Computed values

Ta$_3$SbP$_6$O$_{24}$ (R3, rhombohedral) / DFT (r2SCAN) / u$_{rms}$ of O along c at 298 K: 0.125 Å / root mean square atomic displacement (O, ⊥ c, 298 K): 0.120 Å
Ba$_6$Te$_2$Se$_3$S (C2/m, monoclinic) / r2SCAN+rVV10 / square root of the a-axis mean-square displacement of Se at 298 K: 0.110 Å / rms displacement of Se along the b axis at 298 K: 0.109 Å / u$_{rms}$ of Se along c at 298 K: 0.110 Å / square root of the a-axis mean-square displacement of S at 298 K: 0.116 Å / rms displacement of S along the b axis at 298 K: 0.116 Å / u$_{rms}$ of S along c at 298 K: 0.118 Å
Ni$_5$Mg$_3$O$_8$ (R-3m, rhombohedral) / r2SCAN+U / u$_{rms}$ of Mg along c at 298 K: 0.066 Å / root mean square atomic displacement (Mg, ⊥ c, 298 K): 0.064 Å / u$_{rms}$ of Ni along c at 298 K: 0.059 Å / root mean square atomic displacement (Ni, ⊥ c, 298 K): 0.059 Å / u$_{rms}$ of O along c at 298 K: 0.065 Å / root mean square atomic displacement (O, ⊥ c, 298 K): 0.065 Å
InNdBaO$_4$ (P2$_1$/c, monoclinic) / DFT (r2SCAN) / square root of the a-axis mean-square displacement of In at 298 K: 0.068 Å / rms displacement of In along the b axis at 298 K: 0.073 Å / u$_{rms}$ of In along c at 298 K: 0.061 Å / square root of the a-axis mean-square displacement of O at 298 K: 0.102 Å / rms displacement of O along the b axis at 298 K: 0.102 Å / u$_{rms}$ of O along c at 298 K: 0.107 Å
Rb$_2$GeSi$_3$O$_9$ (P6$_3$/m, hexagonal) / DFT (r2SCAN) / u$_{rms}$ of Rb along c at 298 K: 0.105 Å / root mean square atomic displacement (Rb, ⊥ c, 298 K): 0.108 Å / u$_{rms}$ of Ge along c at 298 K: 0.054 Å / root mean square atomic displacement (Ge, ⊥ c, 298 K): 0.064 Å / u$_{rms}$ of Si along c at 298 K: 0.064 Å / root mean square atomic displacement (Si, ⊥ c, 298 K): 0.062 Å
Be$_2$ZnSe$_3$ (Cc, monoclinic) / DFT (r2SCAN) / square root of the a-axis mean-square displacement of Zn at 298 K: 0.097 Å / rms displacement of Zn along the b axis at 298 K: 0.098 Å / u$_{rms}$ of Zn along c at 298 K: 0.100 Å / square root of the a-axis mean-square displacement of Be at 298 K: 0.096 Å / rms displacement of Be along the b axis at 298 K: 0.095 Å / u$_{rms}$ of Be along c at 298 K: 0.097 Å
ZrY$_2$CaO$_6$ (R3, rhombohedral) / DFT (r2SCAN) / u$_{rms}$ of Ca along c at 298 K: 0.081 Å / root mean square atomic displacement (Ca, ⊥ c, 298 K): 0.074 Å / u$_{rms}$ of Y along c at 298 K: 0.072 Å / root mean square atomic displacement (Y, ⊥ c, 298 K): 0.066 Å / u$_{rms}$ of Zr along c at 298 K: 0.067 Å / root mean square atomic displacement (Zr, ⊥ c, 298 K): 0.061 Å
ZrGe$_2$ (Cmcm, orthorhombic) / DFT (r2SCAN) / square root of the a-axis mean-square displacement of Zr at 298 K: 0.062 Å / rms displacement of Zr along the b axis at 298 K: 0.064 Å / u$_{rms}$ of Zr along c at 298 K: 0.062 Å / square root of the a-axis mean-square displacement of Ge at 298 K: 0.071 Å / rms displacement of Ge along the b axis at 298 K: 0.080 Å / u$_{rms}$ of Ge along c at 298 K: 0.068 Å
SrB$_2$O$_4$ (Pbcn, orthorhombic) / DFT (r2SCAN) / square root of the a-axis mean-square displacement of Sr at 298 K: 0.081 Å / rms displacement of Sr along the b axis at 298 K: 0.080 Å / u$_{rms}$ of Sr along c at 298 K: 0.092 Å / square root of the a-axis mean-square displacement of B at 298 K: 0.076 Å / rms displacement of B along the b axis at 298 K: 0.071 Å / u$_{rms}$ of B along c at 298 K: 0.120 Å
orthorhombic BaMgSnSb2 (No. 36) / r2SCAN+rVV10 / square root of the a-axis mean-square displacement of Sn at 298 K: 0.124 Å / rms displacement of Sn along the b axis at 298 K: 0.123 Å / u$_{rms}$ of Sn along c at 298 K: 0.119 Å / square root of the a-axis mean-square displacement of Sb at 298 K: 0.108 Å / rms displacement of Sb along the b axis at 298 K: 0.106 Å / u$_{rms}$ of Sb along c at 298 K: 0.129 Å
Sr5Bi3F (I4/mcm) / r2SCAN+rVV10 / u$_{rms}$ of Sr along c at 298 K: 0.123 Å / root mean square atomic displacement (Sr, ⊥ c, 298 K): 0.123 Å / u$_{rms}$ of Bi along c at 298 K: 0.114 Å / root mean square atomic displacement (Bi, ⊥ c, 298 K): 0.108 Å / u$_{rms}$ of F along c at 298 K: 0.102 Å / root mean square atomic displacement (F, ⊥ c, 298 K): 0.119 Å
Sn$_2$Cu$_2$Ca (C2/m, monoclinic) / DFT (r2SCAN) / square root of the a-axis mean-square displacement of Ca at 298 K: 0.110 Å / rms displacement of Ca along the b axis at 298 K: 0.112 Å / u$_{rms}$ of Ca along c at 298 K: 0.124 Å / square root of the a-axis mean-square displacement of Cu at 298 K: 0.119 Å / rms displacement of Cu along the b axis at 298 K: 0.092 Å / u$_{rms}$ of Cu along c at 298 K: 0.089 Å
SrMo$_2$O$_{12}$As$_2$ (P2$_1$/c, monoclinic) / DFT (r2SCAN) / square root of the a-axis mean-square displacement of As at 298 K: 0.066 Å / rms displacement of As along the b axis at 298 K: 0.089 Å / u$_{rms}$ of As along c at 298 K: 0.081 Å / square root of the a-axis mean-square displacement of O at 298 K: 0.106 Å / rms displacement of O along the b axis at 298 K: 0.106 Å / u$_{rms}$ of O along c at 298 K: 0.109 Å
FeSrLiF$_6$ (P2$_1$/c, monoclinic) / r2SCAN+U / square root of the a-axis mean-square displacement of Fe at 298 K: 0.083 Å / rms displacement of Fe along the b axis at 298 K: 0.089 Å / u$_{rms}$ of Fe along c at 298 K: 0.094 Å / square root of the a-axis mean-square displacement of F at 298 K: 0.118 Å / rms displacement of F along the b axis at 298 K: 0.118 Å / u$_{rms}$ of F along c at 298 K: 0.130 Å
CNGS (NbGa$_3$Ca$_3$Si$_2$O$_{14}$) / DFT (r2SCAN) / u$_{rms}$ of Ca along c at 298 K: 0.098 Å / root mean square atomic displacement (Ca, ⊥ c, 298 K): 0.135 Å / u$_{rms}$ of Ga along c at 298 K: 0.077 Å / root mean square atomic displacement (Ga, ⊥ c, 298 K): 0.082 Å / u$_{rms}$ of Nb along c at 298 K: 0.067 Å / root mean square atomic displacement (Nb, ⊥ c, 298 K): 0.077 Å
LaGaTe2 (P21/m) / r2SCAN+rVV10 / square root of the a-axis mean-square displacement of La at 298 K: 0.092 Å / rms displacement of La along the b axis at 298 K: 0.089 Å / u$_{rms}$ of La along c at 298 K: 0.094 Å / square root of the a-axis mean-square displacement of Ga at 298 K: 0.114 Å / rms displacement of Ga along the b axis at 298 K: 0.129 Å / u$_{rms}$ of Ga along c at 298 K: 0.216 Å
InPd$_2$Ca$_2$ (C2/c, monoclinic) / DFT (r2SCAN) / square root of the a-axis mean-square displacement of Ca at 298 K: 0.108 Å / rms displacement of Ca along the b axis at 298 K: 0.104 Å / u$_{rms}$ of Ca along c at 298 K: 0.114 Å / square root of the a-axis mean-square displacement of Pd at 298 K: 0.102 Å / rms displacement of Pd along the b axis at 298 K: 0.108 Å / u$_{rms}$ of Pd along c at 298 K: 0.099 Å
TlFeSe2 (C2/m) / r2SCAN+rVV10 / square root of the a-axis mean-square displacement of Tl at 298 K: 0.206 Å / rms displacement of Tl along the b axis at 298 K: 0.230 Å / u$_{rms}$ of Tl along c at 298 K: 0.240 Å / square root of the a-axis mean-square displacement of Fe at 298 K: 0.141 Å / rms displacement of Fe along the b axis at 298 K: 0.108 Å / u$_{rms}$ of Fe along c at 298 K: 0.146 Å
Mg$_3$Ba$_2$H$_{10}$ (C2/m, monoclinic) / DFT (r2SCAN) / square root of the a-axis mean-square displacement of H at 298 K: 0.163 Å / rms displacement of H along the b axis at 298 K: 0.161 Å / u$_{rms}$ of H along c at 298 K: 0.166 Å
Ca$_2$Sr$_2$Sb$_2$O (I4/mmm, tetragonal) / r2SCAN+rVV10 / u$_{rms}$ of O along c at 298 K: 0.129 Å / root mean square atomic displacement (O, ⊥ c, 298 K): 0.084 Å
BeLi$_2$H$_4$ (P2$_1$/c, monoclinic) / DFT (r2SCAN) / square root of the a-axis mean-square displacement of Li at 298 K: 0.179 Å / rms displacement of Li along the b axis at 298 K: 0.164 Å / u$_{rms}$ of Li along c at 298 K: 0.167 Å / square root of the a-axis mean-square displacement of Be at 298 K: 0.119 Å / rms displacement of Be along the b axis at 298 K: 0.115 Å / u$_{rms}$ of Be along c at 298 K: 0.120 Å
Ga$_2$InN$_3$ (Cc, monoclinic) / DFT (r2SCAN) / square root of the a-axis mean-square displacement of N at 298 K: 0.067 Å / rms displacement of N along the b axis at 298 K: 0.067 Å / u$_{rms}$ of N along c at 298 K: 0.069 Å
In$_2$Ir$_4$EuGe$_4$ (I-42m, tetragonal) / DFT (r2SCAN) / u$_{rms}$ of Eu along c at 298 K: 0.096 Å / root mean square atomic displacement (Eu, ⊥ c, 298 K): 0.094 Å / u$_{rms}$ of Ir along c at 298 K: 0.061 Å / root mean square atomic displacement (Ir, ⊥ c, 298 K): 0.062 Å / u$_{rms}$ of In along c at 298 K: 0.104 Å / root mean square atomic displacement (In, ⊥ c, 298 K): 0.074 Å
K4Mo2O6S2·3H2O (C2/c) / DFT (r2SCAN) / square root of the a-axis mean-square displacement of K at 298 K: 0.164 Å / rms displacement of K along the b axis at 298 K: 0.171 Å / u$_{rms}$ of K along c at 298 K: 0.169 Å / square root of the a-axis mean-square displacement of Mo at 298 K: 0.136 Å / rms displacement of Mo along the b axis at 298 K: 0.131 Å / u$_{rms}$ of Mo along c at 298 K: 0.139 Å
Ac2NI2Cl (Ibam) / r2SCAN+rVV10 / square root of the a-axis mean-square displacement of Ac at 298 K: 0.098 Å / rms displacement of Ac along the b axis at 298 K: 0.101 Å / u$_{rms}$ of Ac along c at 298 K: 0.084 Å / square root of the a-axis mean-square displacement of N at 298 K: 0.100 Å / rms displacement of N along the b axis at 298 K: 0.104 Å / u$_{rms}$ of N along c at 298 K: 0.083 Å
Sm$_2$SiO$_4$Te (Pbcm, orthorhombic) / DFT (r2SCAN) / square root of the a-axis mean-square displacement of O at 298 K: 0.077 Å / rms displacement of O along the b axis at 298 K: 0.080 Å / u$_{rms}$ of O along c at 298 K: 0.080 Å / square root of the a-axis mean-square displacement of Te at 298 K: 0.073 Å / rms displacement of Te along the b axis at 298 K: 0.092 Å / u$_{rms}$ of Te along c at 298 K: 0.085 Å
SnTiO$_4$ (I4$_1$md, tetragonal) / DFT (r2SCAN) / u$_{rms}$ of Ti along c at 298 K: 0.059 Å / root mean square atomic displacement (Ti, ⊥ c, 298 K): 0.096 Å / u$_{rms}$ of Sn along c at 298 K: 0.051 Å / root mean square atomic displacement (Sn, ⊥ c, 298 K): 0.062 Å / u$_{rms}$ of O along c at 298 K: 0.065 Å / root mean square atomic displacement (O, ⊥ c, 298 K): 0.076 Å
BaLa$_2$TeO$_8$ (P-1, triclinic) / DFT (r2SCAN) / square root of the a-axis mean-square displacement of Ba at 298 K: 0.141 Å / rms displacement of Ba along the b axis at 298 K: 0.138 Å / u$_{rms}$ of Ba along c at 298 K: 0.087 Å / square root of the a-axis mean-square displacement of La at 298 K: 0.089 Å / rms displacement of La along the b axis at 298 K: 0.077 Å / u$_{rms}$ of La along c at 298 K: 0.080 Å
CaTiS$_3$O$_{12}$ (R3c, rhombohedral) / DFT (r2SCAN) / u$_{rms}$ of Ca along c at 298 K: 0.104 Å / root mean square atomic displacement (Ca, ⊥ c, 298 K): 0.100 Å / u$_{rms}$ of Ti along c at 298 K: 0.074 Å / root mean square atomic displacement (Ti, ⊥ c, 298 K): 0.077 Å / u$_{rms}$ of S along c at 298 K: 0.087 Å / root mean square atomic displacement (S, ⊥ c, 298 K): 0.089 Å
Mn$_2$Ca$_3$Si$_4$O$_{14}$ (C2/c, monoclinic) / r2SCAN+U / square root of the a-axis mean-square displacement of Si at 298 K: 0.070 Å / rms displacement of Si along the b axis at 298 K: 0.073 Å / u$_{rms}$ of Si along c at 298 K: 0.069 Å / square root of the a-axis mean-square displacement of O at 298 K: 0.091 Å / rms displacement of O along the b axis at 298 K: 0.093 Å / u$_{rms}$ of O along c at 298 K: 0.084 Å
Ru$_2$PrP$_2$ (I4/mmm, tetragonal) / DFT (r2SCAN) / u$_{rms}$ of Pr along c at 298 K: 0.086 Å / root mean square atomic displacement (Pr, ⊥ c, 298 K): 0.089 Å / u$_{rms}$ of Ru along c at 298 K: 0.120 Å / root mean square atomic displacement (Ru, ⊥ c, 298 K): 0.054 Å / u$_{rms}$ of P along c at 298 K: 0.099 Å / root mean square atomic displacement (P, ⊥ c, 298 K): 0.078 Å
MnSrOSe (P2$_1$/m, monoclinic) / DFT (r2SCAN) / square root of the a-axis mean-square displacement of Sr at 298 K: 0.112 Å / rms displacement of Sr along the b axis at 298 K: 0.098 Å / u$_{rms}$ of Sr along c at 298 K: 0.110 Å / square root of the a-axis mean-square displacement of Mn at 298 K: 0.116 Å / rms displacement of Mn along the b axis at 298 K: 0.119 Å / u$_{rms}$ of Mn along c at 298 K: 0.110 Å